formula	symmetry	theory	calculated energy band gap [eV]
La2Fe2P2N	C2/m	PBEsol+DMFT	0.00